Simulation summary

RhCu4Al5 in #83 / HISS / density of states within about 0.2 eV of the Fermi energy: 0.189 states/eV per atom
Ca2AlGeAs in #11 / SevenNet-0 (machine-learned potential) / atomic volume: 24.9 Å3/atom
(100)-oriented Cu5Ge surface in #12, 15.3 Å thick film / DFT-r2SCAN / average nearest-neighbor distance: 2.471 Å / slab thickness d between the centres of the outermost atoms: 13.71 Å / shortest nearest-neighbor distance: 2.425 Å
HfNb2B4 in #71, neutral O at an interstitial site, simulation box of 35 atoms / DFT-r2SCAN / max. displacement of host atoms: 0.133 Å
La2Y4Sn3O2 in I4/mmm, (101) surface, 13.7 Å film / DFT-r2SCAN / surface energy σ: 1.00 J/m²
Pd2Al in #139 / DFT-HSE06 / density of states within about 0.2 eV of the Fermi energy: 0.252 states/eV per atom / avg. Fermi velocity vF: 9.483 10⁵ m/s
In3AlN4 in Pm, Ti substituting for Al (site 1 of 2), 1 in 4 / DFT-r2SCAN / cell length a: 5.581 Å / lattice parameter b: 3.437 Å / length of lattice vector c: 11.99 Å / average bond length at the dopant site (4 nearest neighbors): 1.971 Å / atomic volume change ΔΩ/Ω0: 1.505 %
MgCu4Zn3 in P4/mmm, In substituting for Zn (site 3 of 3), 1 in 12 / vdW-DF-cx (remark: doubtful: it includes the strain energy of another functional's geometry) / energy of substitution: 0.57 eV